* CuIn3P2S2 (P-4m2): AK13 mean electron mass 0.17 m_e
* MoN₃Sc (Ama2): DFT-PBEsol mean electron mass 1.00 m_e
* Li₂O₆TeTi (R3): SCAN+rVV10 (remark: doubtful) mean electron mass 1.21 m_e
* AgAl₂LiSe₄ (I-4): MGGAC mean electron mass 0.26 m_e